Ru-site Cu (site 1 of 4) in orthorhombic Ru7CoAl8 (Cmmm) (1 in 14) was studied in HISS, where its density of states within about 0.4 eV of the Fermi level equals 0.306 states/eV per atom. orthorhombic Rh2Sn3Pb (Fmm2) was studied in OFR2 (remark: doubtful: it includes the strain energy of another functional's geometry), where its energy of mixing from RhSn2 and RhPb2 in the I4/mcm structure equals 13.95 meV/atom.